The Au_Ga defect in cubic GaP (most stable geometry for each charge state) was studied in DFT-r2SCAN (remark: the spin is unsure; not checked against measurements), where its lowest principal value of the force dipole tensor at defect charge q = 0 (positive when it dilates the crystal) equals -1.4 eV, its middle principal value of the elastic dipole tensor P_ij at q = 0 (positive = expands the crystal) equals -0.6 eV and its maximum eigenvalue of the elastic dipole tensor P_ij for q = 0 (positive = expansive) equals 6.2 eV.
Within DFT-HSE06, the (La_Al–La_Al) defect complex in α-Al2O3 (most stable geometry for each charge state) (remark: the supercell may bias an open shell's anisotropy; not checked against measurements) is found to have a minimum principal component of the elastic dipole tensor, charge state -1, Fermi level at the valence band maximum (positive for expansion) of 38.0 eV, an intermediate principal component of the defect elastic dipole in charge state -1, Fermi energy at the valence-band maximum, positive for a defect that expands the host of 73.2 eV and a largest elastic dipole eigenvalue at charge -1, Fermi energy at the valence-band maximum (positive if the lattice expands) of 77.7 eV.